Calculated properties

| crystal | symmetry | case | theory | theoretical band gap E$_g$ [eV] | expt. |
|---|---|---|---|---|---|
| wurtzite zinc monoselenide(11-20) surface | - | 6.0 Å film | PBE0@PBE | 4.06 | bulk ZnSe (wurtzite, P63mc): band gap 2.8 eV (0 K, direct) |
| InAl$_2$PAs$_2$(010) surface | Cm | 8.1 Å film | PBEsol | 1.18 | - |
| HfSi$_2$C$_3$(110) surface | Cmc2$_1$ | 14.9 Å film | HSEsol | 1.04 | - |
| Hg2ZnTe3 | Imm2 | (010) surface, 6.9 Å film | HSEsol | 1.67 | - |